First-principles data

compound  case  functional  remark  result
reaction N2H4* → 2 NH2* on Ru(0001) precovered with 1.3 dmbd per nm²  1.59 nm² cell, dmbd: 2,3-dimethylbutadiene  optB88-vdW//rev-vdW-DF2  the same calculation in rev-vdW-DF2 missed its lab check on clean surfaces' barriers; any barrier to entering the layer is left out  apparent activation barrier, referenced to the gas-phase reactant -1.02 eV
Zn(C2H5)2* dissociation into Zn(C2H5)* and C2H5* on Br-precovered Mo(110) (5.3 Br/nm²)  1.12 nm² cell  RPBE//rev-vdW-DF2  the layer rearranges into a higher form than its reference, and a lower one may exist; the top lies below the separated reactants or products  apparent activation barrier, referenced to the gas-phase reactant 0.54 eV; coverage-induced shift of the transition-state energy from its clean-surface value, both relative to the gas phase 1.07 eV
reaction Si2Cl6* → 2 SiCl3* on Ni/Si-terminated NiSi(111) precovered with 0.6 iPr-dad per nm²  1.54 nm² cell, iPr-dad: 1,4-diisopropyl-1,4-diazabutadiene  RPBE//rev-vdW-DF2  only an estimate, as no saddle converged  apparent activation barrier, referenced to the gas-phase reactant 1.42 eV
RhCl(PF3)2* → Rh(PF3)2* + Cl* on Rh(111) precovered with 15.9 Zn/nm²  1.57 nm² cell  r²SCAN+rVV10//rev-vdW-DF2  the same calculation in rev-vdW-DF2 missed its lab check on clean surfaces' barriers; the slab's lower magnetic state isn't used  apparent activation barrier, referenced to the gas-phase reactant -2.85 eV; coverage-induced shift of the transition-state energy from its clean-surface value, both relative to the gas phase 0.81 eV
N(CH3)2 ligand dissociation Al(N(CH3)2)3* → Al(N(CH3)2)2* + N(CH3)2* on the Al/Ni-terminated (110) surface of NiAl at a CH2CHCH2 precoverage of 3.0 nm⁻²  1.64 nm² cell  RPBE//rev-vdW-DF2  the layer rearranges into a higher form than its reference, and a lower one may exist  apparent activation barrier, referenced to the gas-phase reactant 1.08 eV; coverage-induced shift of the transition-state energy from its clean-surface value, both relative to the gas phase 1.19 eV
SiH2I2(ads) → SiH2I(ads) + I(ads) on Si-terminated RhSi(011), MnP structure with axes b < a < c, at an F precoverage of 10.1 nm⁻²  1.58 nm² cell  optB88-vdW//rev-vdW-DF2  the same calculation in rev-vdW-DF2 missed its lab check on clean surfaces' barriers; the layer has a lower arrangement that the search missed; the barrier may be too high, as the path starts above the reactants' lowest state; the surface itself rearranges; counts from the reactant's rearranged layer; the top may be too high, as its layer is in a higher form than the reactant's; may include a further rebuilding of the surface  apparent activation barrier, referenced to the gas-phase reactant 1.77 eV
reaction CoCp(CO)2* → CoCp(CO)* + CO* on Si-terminated CoSi2(111) precovered with 8.1 Cl per nm²  1.49 nm² cell  RPBE//rev-vdW-DF2  the surface itself rearranges  apparent activation barrier, referenced to the gas-phase reactant 1.87 eV
NbI5(ads) → NbI4(ads) + I(ads) on NbSi2(10-12) (Si termination, H precoverage 9.8 nm⁻²)  1.53 nm² cell  rev-vdW-DF2  this method missed its lab check on clean surfaces' barriers; the surface itself rearranges; the layer rearranges into a higher form than its reference, and a lower one may exist; any barrier to entering the layer is left out  apparent activation barrier, referenced to the gas-phase reactant -2.14 eV